Simulation summary

Task: estimate the r2SCAN result for Fe3Si4Ti2 in Cmce.
Answer: resistivity times mean free path along worst axis 46.6 ×10⁻¹⁶ Ω m² and spin polarisation of current 0.0 %

Task: estimate the r²SCAN+rVV10 result for Bi2SbTe3Y6 in C2/m.
Answer: resistivity times mean free path along worst axis 24.3 ×10⁻¹⁶ Ω m²

Task: estimate the r2SCAN result for Ag2CuSe4Si in I-4.
Answer: resistivity times mean free path along worst axis 30.9 ×10⁻¹⁶ Ω m²

Task: estimate the r2SCAN result for Sc4Pd3Sn in R-3m.
Answer: resistivity times mean free path along worst axis 16.5 ×10⁻¹⁶ Ω m²

Task: estimate the r²SCAN+rVV10 result for SbSe6Sn3 in P21/m.
Answer: resistivity times mean free path along worst axis 155 ×10⁻¹⁶ Ω m²

Q: What does r2SCAN give for perovskite CaO3Rh in Pnma?
A: The resistivity times mean free path along worst axis is 40.4 ×10⁻¹⁶ Ω m² and the spin polarisation of current is -100 %.

Q: What does r2SCAN give for Ir3Ti4V in Pmmm?
A: The resistivity times mean free path along worst axis is 31.5 ×10⁻¹⁶ Ω m² and the spin polarisation of current is -5 %.

Q: What does r2SCAN give for Ca2Ag3Ga in Cm?
A: The resistivity times mean free path along worst axis is 26.9 ×10⁻¹⁶ Ω m².

Q: What does r2SCAN give for Sc3Rh7P4 in C2/m?
A: The resistivity times mean free path along worst axis is 27.1 ×10⁻¹⁶ Ω m².

Q: What does r2SCAN give for Mg4NiSb in Immm?
A: The resistivity times mean free path along worst axis is 29.7 ×10⁻¹⁶ Ω m².

Q: What does r2SCAN give for Ir2Mg2Sr in I4/mmm?
A: The resistivity times mean free path along worst axis is 194 ×10⁻¹⁶ Ω m².

Q: What does r2SCAN give for ScNi8 in I4/mmm?
A: The resistivity times mean free path along worst axis is 10.7 ×10⁻¹⁶ Ω m² and the spin polarisation of current is 35 %.

Task: estimate the r2SCAN result for Pd2RhZn3Zr3 in P-62m.
Answer: resistivity times mean free path along worst axis 20.4 ×10⁻¹⁶ Ω m²

Task: estimate the r2SCAN result for BiLa5Sn2 in I4/mcm.
Answer: resistivity times mean free path along worst axis 80.0 ×10⁻¹⁶ Ω m² and spin polarisation of current 59 %

Q: What does r2SCAN give for MgPt2Ti in P4/mmm?
A: The resistivity times mean free path along worst axis is 15.8 ×10⁻¹⁶ Ω m².

Task: estimate the r2SCAN result for AlGaPtRh in P4mm.
Answer: resistivity times mean free path along worst axis 27.3 ×10⁻¹⁶ Ω m²

Task: estimate the r²SCAN+rVV10 result for AgBa2Se3 in Cmcm.
Answer: resistivity times mean free path along worst axis 93.4 ×10⁻¹⁶ Ω m²

Task: estimate the r2SCAN result for AlMgZn11 in C2/m.
Answer: resistivity times mean free path along worst axis 13.3 ×10⁻¹⁶ Ω m²

Q: What does r2SCAN give for Nb2S3 in C2/m?
A: The resistivity times mean free path along worst axis is 82.0 ×10⁻¹⁶ Ω m² and the spin polarisation of current is 4 %.

Task: estimate the r2SCAN result for Mn4Co8GaSi3 in R-3m.
Answer: resistivity times mean free path along worst axis 19.8 ×10⁻¹⁶ Ω m² and spin polarisation of current 97 %

Task: estimate the r2SCAN result for CaIrSi2Tc in I-4m2.
Answer: resistivity times mean free path along worst axis 97.1 ×10⁻¹⁶ Ω m²

Task: estimate the r2SCAN result for Ga2Sr3 in C2/c.
Answer: resistivity times mean free path along worst axis 37.6 ×10⁻¹⁶ Ω m²

Task: estimate the r2SCAN result for Al3Hf3MnSi2 in P-62m.
Answer: resistivity times mean free path along worst axis 45.6 ×10⁻¹⁶ Ω m²

Task: estimate the r2SCAN result for Co2As (dicobalt arsenide) in Amm2.
Answer: resistivity times mean free path along worst axis 74.0 ×10⁻¹⁶ Ω m²

Q: What does r2SCAN give for PtRh3 in C2/m?
A: The resistivity times mean free path along worst axis is 4.64 ×10⁻¹⁶ Ω m².

Task: estimate the r2SCAN result for Rh3Sb2Sn2 in P21/c.
Answer: resistivity times mean free path along worst axis 44.1 ×10⁻¹⁶ Ω m²

Q: What does r²SCAN+U give for Mg2O9V4 in C2/c?
A: The resistivity times mean free path along worst axis is 613 ×10⁻¹⁶ Ω m² and the spin polarisation of current is 100 %.

Q: What does r2SCAN give for AlMg3Y4 in R-3m?
A: The resistivity times mean free path along worst axis is 24.8 ×10⁻¹⁶ Ω m².

Q: What does r2SCAN give for Mg2Pd5Bi in I4/mmm?
A: The resistivity times mean free path along worst axis is 15.4 ×10⁻¹⁶ Ω m².

Task: estimate the r2SCAN result for Ge7Pt9Sc5 in P-6.
Answer: resistivity times mean free path along worst axis 112 ×10⁻¹⁶ Ω m²

Task: estimate the r2SCAN result for IrSr2Zn2 in C2/m.
Answer: resistivity times mean free path along worst axis 43.1 ×10⁻¹⁶ Ω m²

Task: estimate the r2SCAN result for Ca3CuPd2 in Pnma.
Answer: resistivity times mean free path along worst axis 36.4 ×10⁻¹⁶ Ω m²